Calculated properties

compound, space group, theory, result
WNi2, Cmcm, DFT-HSE06, density of electronic states g(E) within roughly 0.2 eV on either side of the Fermi level 0.263 states/eV per atom
MgLi2SiTe4, I-42m, OFR2, E_form -0.65 eV/atom
CrRh2, Cmcm, DFT-PBEsol, ΘD (elastic) 530.0 K
Zn2Sn2BiP2As, C2, HISS, theoretical band gap Eg 0.88 eV